Calculated properties

Q: What does EAM (force field) give for W2CoPt9 (P4/mmm)?
A: The bulk modulus is 232 GPa.

Q: What does PET-OMat-S (machine-learned potential) give for Pb3Cd2Te5 (R-3m)?
A: The bulk modulus is 39 GPa.